an independent-particle absorption spectrum (r²SCAN, shifted to HSE06's gap) run on indium(I) tetrafluoroborate in Pnma finished: birefringence at 589 nm = 0.010, refractive index at 589 nm = 1.64, computed height of the onset of absorption above the band gap = 0.15 eV